According to r2SCAN+rVV10, Mo(110) precovered with 0.5 ML O in threefold hollow sites (2×1), with 21.5 F/nm² then adsorbed (in-plane supercell area: 1.12 nm2) (remark: a rebuilt layer, which a real surface needn't reach; from a provisional projection) has a mean ICOHP before the modification step for the back bonds to molybdenum that remain intact, at a lifted surface molybdenum atom bonded to 6 of the added fluorine atoms of -1.73 eV and a mean ICOHP of unbroken backbonds to Mo after surface modification (lifted surface Mo bound to 6 of the added F atoms) of -1.85 eV.